We ran HSE on TiCu3Al2 (space group P63/mmc) and found that its density of electronic states g(E) within roughly 0.4 eV on either side of the Fermi level is 0.361 states/eV per atom.

When ordered Hf0.5Zr0.5Pd6In (space group I4/mmm) is calculated with WC, the density of electronic states g(E) within roughly 0.4 eV on either side of the Fermi level is 0.466 states/eV per atom.

When a neutral Ba-on-Ca antisite defect in BaSr4Ca4 (space group I4/mmm) (simulation box of 27 atoms) is calculated with r²SCAN, the density of electronic states g(E) within roughly 0.4 eV on either side of the Fermi level is 1.238 states/eV per atom.

We ran optB86b-vdW on BaSrRh2Co2Sn4 (space group Imma) and found that its density of electronic states g(E) within roughly 0.4 eV on either side of the Fermi level is 0.834 states/eV per atom.

We ran r²SCAN on a neutral Cu-on-Si antisite defect (4-fold site) in Ca2Cu4ZnSi3 (space group P-4m2) (simulation box of 30 atoms) and found that its density of electronic states g(E) within roughly 0.4 eV on either side of the Fermi level is 0.401 states/eV per atom.

When a Pb-for-Rh substitution in B2 RhAl (site fraction 1/16) is calculated with r²SCAN, the density of electronic states g(E) within roughly 0.4 eV on either side of the Fermi level is 0.388 states/eV per atom.

When Hf substituting for Nb in Nb3Cr3C (space group Fd-3m) (1 in 12) is calculated with GGA-PBEsol (remark: doubtful: the average over energy may be far from the value at the Fermi level itself, and can even change the other way), the density of electronic states g(E) within roughly 0.4 eV on either side of the Fermi level is 0.787 states/eV per atom.

We ran vdW-DF2 on a Ga-for-Ge substitution in Pd2Ge (space group I4/mmm) (site fraction 1/8) and found that its density of electronic states g(E) within roughly 0.4 eV on either side of the Fermi level is 0.440 states/eV per atom.

When a neutral vacancy on the Si sublattice in Co9B2Si4 (space group I-42m) (simulation box of 30 atoms) is calculated with GGA-PBEsol, the density of electronic states g(E) within roughly 0.4 eV on either side of the Fermi level is 0.958 states/eV per atom, the spin polarization near the Fermi level is -20.83 %, the total spin magnetic moment of the cell is 7.706 μ_B and the largest local magnetic moment (spin contribution) is 0.906 μ_B.

When a Cd-for-Sn substitution in YZnSn (space group P63/mmc) (site fraction 1/12) is calculated with DFT-LDA, the density of electronic states g(E) within roughly 0.4 eV on either side of the Fermi level is 0.243 states/eV per atom.

We ran HSE on Li substituting for Zn in SrAu3Zn2 (space group P6/mmm) (25% Li) (remark: doubtful) and found that its density of electronic states g(E) within roughly 0.4 eV on either side of the Fermi level is 0.308 states/eV per atom.

When an In-for-Al substitution (next to 6 Al, 3 Cu and 3 W) in ordered W0.5Mo0.5CuAl4 (space group P312) (site fraction 1/24) is calculated with HSE, the density of electronic states g(E) within roughly 0.4 eV on either side of the Fermi level is 0.420 states/eV per atom.

We ran r²SCAN on AgAl6 (space group R-3m) and found that its density of electronic states g(E) within roughly 0.4 eV on either side of the Fermi level is 0.315 states/eV per atom.

When Ba substituting for Sr in Sr2MnCu3Ge4 (space group C222) (1 in 6) is calculated with GGA-PBEsol, the density of electronic states g(E) within roughly 0.4 eV on either side of the Fermi level is 0.423 states/eV per atom, the spin polarization near the Fermi level is 14.38 %, the total spin magnetic moment of the cell is 8.793 μ_B and the largest local magnetic moment (spin contribution) is 3.164 μ_B.

When ordered TaMoSe2.5Te1.5 (space group P1) is calculated with r²SCAN+rVV10, the density of electronic states g(E) within roughly 0.4 eV on either side of the Fermi level is 0.368 states/eV per atom.

We ran HSE on a neutral Zn-on-Pt antisite defect in BaPtZn (space group P63/mmc) (simulation box of 36 atoms) and found that its density of electronic states g(E) within roughly 0.4 eV on either side of the Fermi level is 0.394 states/eV per atom.

When a neutral Hg vacancy in AgHgF6 (space group P-1) (32-atom cell) is calculated with HISS, the density of electronic states g(E) within roughly 0.4 eV on either side of the Fermi level is 0.097 states/eV per atom.

When Hf2Fe7 (space group C2/m) is calculated with vdW-DF-cx, the density of electronic states g(E) within roughly 0.4 eV on either side of the Fermi level is 0.962 states/eV per atom, the spin polarization near the Fermi level is -22.16 % and the largest local magnetic moment (spin contribution) is 2.279 μ_B.

When V3Pt4Ni (space group Pmmm) is calculated with r²SCAN, the density of electronic states g(E) within roughly 0.4 eV on either side of the Fermi level is 0.952 states/eV per atom.

When a neutral vacancy on the Zn sublattice in TaCu3Zn2 (space group P4/mmm) (simulation box of 24 atoms) is calculated with SG4, the density of electronic states g(E) within roughly 0.4 eV on either side of the Fermi level is 0.479 states/eV per atom.

We ran HSE on a Pb-for-Sn substitution in Pt9ZnSn2 (space group P4/mmm) (site fraction 1/8) and found that its density of electronic states g(E) within roughly 0.4 eV on either side of the Fermi level is 0.435 states/eV per atom.

When a Mg-for-Sc substitution in Sc4Rh7Ge6 (space group Im-3m) (site fraction 1/8) is calculated with r²SCAN, the density of electronic states g(E) within roughly 0.4 eV on either side of the Fermi level is 0.392 states/eV per atom.

We ran GGA-PBEsol on Fe5Al3B2 (space group P4/mbm) and found that its density of electronic states g(E) within roughly 0.4 eV on either side of the Fermi level is 0.910 states/eV per atom, its spin polarization near the Fermi level is -57.15 % and its largest local magnetic moment (spin contribution) is 0.840 μ_B.

We ran GGA-PBEsol on ScCu4P2 (space group P42/mnm) and found that its density of electronic states g(E) within roughly 0.4 eV on either side of the Fermi level is 0.264 states/eV per atom.

When a Co-for-Fe substitution in Sc2Fe3Ir (space group R-3m) (site fraction 1/12) is calculated with r²SCAN, the density of electronic states g(E) within roughly 0.4 eV on either side of the Fermi level is 0.503 states/eV per atom, the spin polarization near the Fermi level is -21.28 %, the total spin magnetic moment of the cell is 25.85 μ_B and the largest local magnetic moment (spin contribution) is 2.774 μ_B.

When VMo4GeSi2 (space group C2/c) is calculated with DFT-LDA, the density of electronic states g(E) within roughly 0.4 eV on either side of the Fermi level is 0.588 states/eV per atom.

We ran GGA-PBEsol on a Sr-for-La substitution (next to 4 Al and 7 Ga) in La3Ga3Al (space group P-1) (site fraction 1/12) and found that its density of electronic states g(E) within roughly 0.4 eV on either side of the Fermi level is 0.685 states/eV per atom.

We ran r²SCAN on Nb4AlGeC2 (space group P-6m2) and found that its density of electronic states g(E) within roughly 0.4 eV on either side of the Fermi level is 0.399 states/eV per atom.

When a neutral vacancy on the Mo sublattice (site 2 of 2) in Mo2VSe6 (space group Cm) (simulation box of 27 atoms) is calculated with rVV10, the density of electronic states g(E) within roughly 0.4 eV on either side of the Fermi level is 0.476 states/eV per atom, the total spin magnetic moment of the cell is 0.000 μ_B and the largest local magnetic moment (spin contribution) is 0.000 μ_B.

We ran HSE on Ba4Se2IBr (space group P2/m) and found that its density of electronic states g(E) within roughly 0.4 eV on either side of the Fermi level is 0.417 states/eV per atom.

When a neutral vacancy on the Te sublattice (site 3 of 4) in InBi4Te7 (space group P-3m1) (simulation box of 36 atoms) is calculated with HSE06+D3(BJ), the density of electronic states g(E) within roughly 0.4 eV on either side of the Fermi level is 0.243 states/eV per atom.

We ran GGA-PBEsol on a neutral Co-on-Hf antisite defect (12-fold site) in Hf3Co4Ge4 (space group Immm) (simulation box of 33 atoms) and found that its density of electronic states g(E) within roughly 0.4 eV on either side of the Fermi level is 0.780 states/eV per atom, its spin polarization near the Fermi level is -3.74 %, its total spin magnetic moment of the cell is 1.284 μ_B and its largest local magnetic moment (spin contribution) is 0.946 μ_B.